Simulation summary

ωB97M-V/SMD//B3LYP-D4 predicts that the reaction in which Br2 in water oxidizes the germanium–silicon bond of the SiGe model cluster Ge(SiH3)(OH)2-SiH3 (3 further explicit waters, etchant at 1 mol/L, one-step oxidation) (remark: this method missed its lab check; the change with temperature is unreliable; ωB97M-V's barriers for Ge and SiGe are far above those from measured etch rates) has an overall free-energy barrier ΔG‡ (80 °C, largest climb from the reactants or any earlier minimum) of 100.1 kJ/mol and a base-10 logarithm of the per-bond Eyring rate in s⁻¹ at 80 °C and an etchant concentration of 1 mol L⁻¹ of -1.9. ωB97M-V/SMD//B3LYP-D4 gives HF-mediated hydrolytic cleavage of the Si–Br bond of SiH3-Br in water (3 further explicit waters, etchant at 1 mol/L, associative path) (remark: this method missed its lab check; the change with temperature is unreliable; rough, as its top isn't a saddle) a ΔG‡(80 °C, largest rise from reactants or any earlier minimum, incl. off-path) of 41.9 kJ/mol and a base-10 logarithm of the per-bond Eyring rate in s⁻¹ at 80 °C and an etchant concentration of 1 mol L⁻¹ of 6.7. ωB97M-V/SMD//B3LYP-D4 gives the aqueous cleavage of the Si-O bond of Si(OPO(OH)2)(OSiH3)2-OSiH3 (a cluster model of SiO2) by HF with H3O⁺ (3 further explicit waters, etchant at 1 mol/L, its parts already together, associative path) (remark: this method missed its lab check; the change with temperature is unreliable) an overall free-energy barrier ΔG‡ (80 °C, largest climb from the reactants or any earlier minimum) of 58.1 kJ/mol and a common logarithm of the transition-state theory (TST) rate per bond per second with 1 molar pre-associated etchant at 80 °C of 4.3. ωB97M-V/SMD//B3LYP-D4 predicts that the aqueous cleavage of the Si-O bond of SiF3-OSO2OH (a cluster model of SiO2 in sulfuric acid) by F⁻ (3 further explicit waters, etchant at 1 mol/L, associative path) (remark: this method missed its lab check; the change with temperature is unreliable) has an overall free-energy barrier ΔG‡ (80 °C, largest climb from the reactants or any earlier minimum) of 21.4 kJ/mol and a base-10 logarithm of the per-bond Eyring rate in s⁻¹ at 80 °C and an etchant concentration of 1 mol L⁻¹ of 9.7. ωB97M-V/SMD//B3LYP-D4 predicts that the aqueous cleavage of the Si-O bond of C6H18O3Si3 (SMILES C[Si]1(C)O[Si](C)(C)[O:2][Si:1](C)(C)O1, between its mapped atoms) by acid hydrolysis with H3O⁺ (3 further explicit waters, etchant at 1 mol/L, associative path) (remark: this method missed its lab check; the change with temperature is unreliable; probably too high, as the hydronium must stay beside the bond) has an overall free-energy barrier ΔG‡ (80 °C, largest climb from the reactants or any earlier minimum) of 101.1 kJ/mol, a base-10 logarithm of the per-bond Eyring rate in s⁻¹ at 80 °C and an etchant concentration of 1 mol L⁻¹ of -2.1, an overall free-energy barrier ΔG‡ (160 °C, largest climb from the reactants or any earlier minimum) of 116.1 kJ/mol and a base-10 logarithm of the per-bond Eyring rate in s⁻¹ at 160 °C and an etchant concentration of 1 mol L⁻¹ of -1.0. ωB97M-V/SMD//B3LYP-D4 gives Si–H bond oxidation in SiF3-H by aqueous H2O2 (3 further explicit waters, etchant at 1 mol/L, multistep oxidation) (remark: this method missed its lab check; the change with temperature is unreliable) an overall free-energy barrier ΔG‡ (80 °C, largest climb from the reactants or any earlier minimum) of 86.8 kJ/mol and a base-10 logarithm of the per-bond Eyring rate in s⁻¹ at 80 °C and an etchant concentration of 1 mol L⁻¹ of 0.0. ωB97M-V/SMD//B3LYP-D4 predicts that the aqueous cleavage of the Ti-N bond of Ti(OH)3-NH2 (a cluster model of the oxidised surface of a nitride of Ti) by HO2⁻ (keeping its O-O bond) (3 further explicit waters, etchant at 1 mol/L, a path on which the metal first binds the new group) (remark: this method missed its lab check; the change with temperature is unreliable; the metal has fewer neighbors than in many solids, so may react far more easily than its film; the metal may hold too few waters; ωB97M-V's barriers on metals are below measured ones) has an overall free-energy barrier ΔG‡ (80 °C, largest climb from the reactants or any earlier minimum) of 45.9 kJ/mol and a base-10 logarithm of the per-bond Eyring rate in s⁻¹ at 80 °C and an etchant concentration of 1 mol L⁻¹ of 6.1. ωB97M-V/SMD//B3LYP-D4 gives the reaction in which H2SO5 oxidises the Ge–Ge bond of the germanium model fragment GeH2(GeH3)-GeH3 in an aqueous medium (3 further explicit waters, etchant at 1 mol/L, its parts already together, one-step oxidation) (remark: this method missed its lab check; the change with temperature is unreliable; B3LYP-D4 and ωB97M-V disagree, so the saddle may be misplaced; probably too high, as this functional overestimates saddles with a long O-O bond; ωB97M-V's barriers for Ge and SiGe are far above those from measured etch rates) an overall free-energy barrier ΔG‡ (80 °C, largest climb from the reactants or any earlier minimum) of 156.4 kJ/mol, a common logarithm of the transition-state theory (TST) rate per bond per second with 1 molar pre-associated etchant at 80 °C of -10.3, an overall free-energy barrier ΔG‡ (130 °C, largest climb from the reactants or any earlier minimum) of 164.9 kJ/mol and a common logarithm of the transition-state theory (TST) rate per bond per second with 1 molar pre-associated etchant at 130 °C of -8.4. ωB97M-V/SMD//B3LYP-D4 predicts that the aqueous cleavage of the In-O bond of In(OH)2(H2O)-OSn(OH)3 (a cluster model of an oxide of In, Ga, Zn or Sn, such as IGZO or ITO) by HF with H3O⁺ (3 further explicit waters, etchant at 1 mol/L, its parts already together, a path on which the metal first binds the new group) (remark: this method missed its lab check; the change with temperature is unreliable; the metal has fewer neighbors than in many solids, so may react far more easily than its film; the metal may hold too few waters; ωB97M-V's barriers on metals are below measured ones; forms with a further bridge, which can be much lower, were left out) has an overall free-energy barrier ΔG‡ (80 °C, largest climb from the reactants or any earlier minimum) of 58.0 kJ/mol and a common logarithm of the transition-state theory (TST) rate per bond per second with 1 molar pre-associated etchant at 80 °C of 4.3. ωB97M-V/SMD//B3LYP-D4 gives the wet chemical oxidation of the Ge-Si bond in SiGe (cluster model Ge(SiH3)(OH)2-SiH3) by HO2⁻ in water (2 further explicit waters, etchant at 1 mol/L, multistep oxidation) (remark: this method missed its lab check; the change with temperature is unreliable; another path, with a much lower barrier, may be taken instead; ωB97M-V's barriers for Ge and SiGe are far above those from measured etch rates) an overall free-energy barrier ΔG‡ (80 °C, largest climb from the reactants or any earlier minimum) of 44.5 kJ/mol and a base-10 logarithm of the per-bond Eyring rate in s⁻¹ at 80 °C and an etchant concentration of 1 mol L⁻¹ of 6.3. ωB97M-V/SMD//B3LYP-D4 predicts that the aqueous cleavage of the Si-N bond of SiH3-NHSiH3 (a cluster model of hydrogen-rich nitride or polysilazane) by HF (3 further explicit waters, etchant at 1 mol/L, associative path) (remark: this method missed its lab check; the change with temperature is unreliable; ωB97M-V's Si-N barriers are far below those from measured etch rates) has an overall free-energy barrier ΔG‡ (80 °C, largest climb from the reactants or any earlier minimum) of 66.9 kJ/mol and a base-10 logarithm of the per-bond Eyring rate in s⁻¹ at 80 °C and an etchant concentration of 1 mol L⁻¹ of 3.0. ωB97M-V/SMD//B3LYP-D4 predicts that the aqueous cleavage of the Si-O bond of Si(OH)2-O in the ring Si(OH)2O(SiH2O) (a cluster model of strained SiO2) by water (helped by H3PO4) (3 further explicit waters, etchant at 1 mol/L, associative path) (remark: this method missed its lab check; the change with temperature is unreliable) has an overall free-energy barrier ΔG‡ (80 °C, largest climb from the reactants or any earlier minimum) of 44.0 kJ/mol, a base-10 logarithm of the per-bond Eyring rate in s⁻¹ at 80 °C and an etchant concentration of 1 mol L⁻¹ of 6.4, an overall free-energy barrier ΔG‡ (160 °C, largest climb from the reactants or any earlier minimum) of 60.6 kJ/mol and a base-10 logarithm of the per-bond Eyring rate in s⁻¹ at 160 °C and an etchant concentration of 1 mol L⁻¹ of 5.6. ωB97M-V/SMD//B3LYP-D4 gives the wet chemical oxidation of the Si-Si bond of Si(SiH3)(OH)2-SiH3 (Si cluster model) with aqueous H2SO5 (3 further explicit waters, etchant at 1 mol/L, its parts already together, one-step oxidation) (remark: this method missed its lab check; the change with temperature is unreliable; B3LYP-D4 and ωB97M-V disagree, so the saddle may be misplaced) an overall free-energy barrier ΔG‡ (80 °C, largest climb from the reactants or any earlier minimum) of 136.4 kJ/mol, a common logarithm of the transition-state theory (TST) rate per bond per second with 1 molar pre-associated etchant at 80 °C of -7.3, an overall free-energy barrier ΔG‡ (130 °C, largest climb from the reactants or any earlier minimum) of 146.0 kJ/mol and a common logarithm of the transition-state theory (TST) rate per bond per second with 1 molar pre-associated etchant at 130 °C of -6.0. ωB97M-V/SMD//B3LYP-D4 gives the aqueous cleavage of the Si-N bond of SiCl(OH)2-NHSiH3 (a cluster model of nitride with leftover Cl) by F⁻ (3 further explicit waters, etchant at 1 mol/L, associative path) (remark: this method missed its lab check; the change with temperature is unreliable; a lower path may exist; ωB97M-V's Si-N barriers are far below those from measured etch rates) an overall free-energy barrier ΔG‡ (80 °C, largest climb from the reactants or any earlier minimum) of 87.9 kJ/mol and a base-10 logarithm of the per-bond Eyring rate in s⁻¹ at 80 °C and an etchant concentration of 1 mol L⁻¹ of -0.1. ωB97M-V/SMD//B3LYP-D4 gives the reaction of the F⁻ anion with the silicon nitride model compound Si(OH)3-NHSiH3 to break the Si–N bond under aqueous conditions (1 further explicit water, etchant at 1 mol/L, associative path) (remark: this method missed its lab check; the change with temperature is unreliable; with so few waters the separated reactants lie too high, so the etchant seems too reactive; ωB97M-V's Si-N barriers are far below those from measured etch rates) an overall free-energy barrier ΔG‡ (80 °C, largest climb from the reactants or any earlier minimum) of 48.5 kJ/mol and a base-10 logarithm of the per-bond Eyring rate in s⁻¹ at 80 °C and an etchant concentration of 1 mol L⁻¹ of 5.7. ωB97M-V/SMD//B3LYP-D4 predicts that the breaking of the Si–Cl bond in SiH3-Cl by aqueous OH⁻ (3 further explicit waters, etchant at 1 mol/L, direct path with no adduct) (remark: this method missed its lab check; the change with temperature is unreliable; rough, as its top isn't a saddle) has an overall free-energy barrier ΔG‡ (80 °C, largest climb from the reactants or any earlier minimum) of 40.7 kJ/mol and a base-10 logarithm of the per-bond Eyring rate in s⁻¹ at 80 °C and an etchant concentration of 1 mol L⁻¹ of 6.8. ωB97M-V/SMD//B3LYP-D4 gives the reaction in which Br2 in water oxidizes the germanium–tellurium bond of the GeTe model cluster GeH2(OH)-TeGeH3 (3 further explicit waters, etchant at 1 mol/L, multistep oxidation) (remark: this method missed its lab check; the change with temperature is unreliable; rough, as its top isn't a saddle) an overall free-energy barrier ΔG‡ (80 °C, largest climb from the reactants or any earlier minimum) of 53.7 kJ/mol and a base-10 logarithm of the per-bond Eyring rate in s⁻¹ at 80 °C and an etchant concentration of 1 mol L⁻¹ of 4.9. ωB97M-V/SMD//B3LYP-D4 predicts that HF/AcOH-induced Si–Ge scission in Si(GeH3)(OH)2-GeH3 (a cluster mimicking SiGe) in aqueous medium (3 further explicit waters, etchant at 1 mol/L, its parts already together, associative path) (remark: this method missed its lab check; the change with temperature is unreliable; ωB97M-V's barriers for Ge and SiGe are far above those from measured etch rates) has an overall free-energy barrier ΔG‡ (80 °C, largest climb from the reactants or any earlier minimum) of 63.4 kJ/mol and a common logarithm of the transition-state theory (TST) rate per bond per second with 1 molar pre-associated etchant at 80 °C of 3.5. ωB97M-V/SMD//B3LYP-D4 gives Si–O bond cleavage in Si(OH)3-OGa(OH)2(H2O) (gallium silicate cluster model) by HF2⁻ in aqueous solution (3 further explicit waters, etchant at 1 mol/L, associative path) (remark: this method missed its lab check; the change with temperature is unreliable; the metal has fewer neighbors than in many solids, so may react far more easily than its film; the metal may hold too few waters; forms with a further bridge, which can be much lower, were left out) an overall free-energy barrier ΔG‡ (80 °C, largest climb from the reactants or any earlier minimum) of 42.7 kJ/mol and a base-10 logarithm of the per-bond Eyring rate in s⁻¹ at 80 °C and an etchant concentration of 1 mol L⁻¹ of 6.5. ωB97M-V/SMD//B3LYP-D4 gives the aqueous cleavage of the Si-N bond of Si(NH2)F2-N(SiH3)2 (a cluster model of silicon nitride) by HF2⁻ (3 further explicit waters, etchant at 1 mol/L, associative path) (remark: this method missed its lab check; the change with temperature is unreliable; probably overstates the barrier, as another protonated group would leave first; ωB97M-V's Si-N barriers are far below those from measured etch rates) a ΔG‡(80 °C, largest rise from reactants or any earlier minimum, incl. off-path) of 71.8 kJ/mol and a base-10 logarithm of the per-bond Eyring rate in s⁻¹ at 80 °C and an etchant concentration of 1 mol L⁻¹ of 2.2. ωB97M-V/SMD//B3LYP-D4 gives aqueous-phase scission of the silicon–nitrogen bond in Si(CH2SiH3)(OH)2-NHSiH3 (a molecular model for SiCN) by HF (3 further explicit waters, etchant at 1 mol/L, associative path) (remark: this method missed its lab check; the change with temperature is unreliable; ωB97M-V's Si-N barriers are far below those from measured etch rates) an overall free-energy barrier ΔG‡ (80 °C, largest climb from the reactants or any earlier minimum) of 62.6 kJ/mol and a base-10 logarithm of the per-bond Eyring rate in s⁻¹ at 80 °C and an etchant concentration of 1 mol L⁻¹ of 3.6. ωB97M-V/SMD//B3LYP-D4 predicts that the aqueous cleavage of the Si-N bond of SiH3-NHSiH3 (a cluster model of hydrogen-rich nitride or polysilazane) by water (helped by H3PO4) (3 further explicit waters, etchant at 1 mol/L, associative path) (remark: this method missed its lab check; the change with temperature is unreliable; ωB97M-V's Si-N barriers are far below those from measured etch rates) has an overall free-energy barrier ΔG‡ (80 °C, largest climb from the reactants or any earlier minimum) of 60.4 kJ/mol, a base-10 logarithm of the per-bond Eyring rate in s⁻¹ at 80 °C and an etchant concentration of 1 mol L⁻¹ of 3.9, an overall free-energy barrier ΔG‡ (160 °C, largest climb from the reactants or any earlier minimum) of 74.9 kJ/mol and a base-10 logarithm of the per-bond Eyring rate in s⁻¹ at 160 °C and an etchant concentration of 1 mol L⁻¹ of 3.9. ωB97M-V/SMD//B3LYP-D4 predicts that the scission of the Si-N bond of SiF3-NHSiH3 (a Si3N4 model cluster) by NH2O⁻ in aqueous solution (3 further explicit waters, etchant at 1 mol/L, associative path) (remark: this method missed its lab check; the change with temperature is unreliable; ωB97M-V's Si-N barriers are far below those from measured etch rates) has an overall free-energy barrier ΔG‡ (80 °C, largest climb from the reactants or any earlier minimum) of 37.8 kJ/mol and a base-10 logarithm of the per-bond Eyring rate in s⁻¹ at 80 °C and an etchant concentration of 1 mol L⁻¹ of 7.3. ωB97M-V/SMD//B3LYP-D4 gives the aqueous cleavage of the B-N bond of B(OH)2-NHBH2 (a cluster model of boron nitride) by H3PO4 (3 further explicit waters, etchant at 1 mol/L, associative path) (remark: this method missed its lab check; the change with temperature is unreliable) an overall free-energy barrier ΔG‡ (80 °C, largest climb from the reactants or any earlier minimum) of 102.6 kJ/mol, a base-10 logarithm of the per-bond Eyring rate in s⁻¹ at 80 °C and an etchant concentration of 1 mol L⁻¹ of -2.3, an overall free-energy barrier ΔG‡ (160 °C, largest climb from the reactants or any earlier minimum) of 119.3 kJ/mol and a base-10 logarithm of the per-bond Eyring rate in s⁻¹ at 160 °C and an etchant concentration of 1 mol L⁻¹ of -1.4.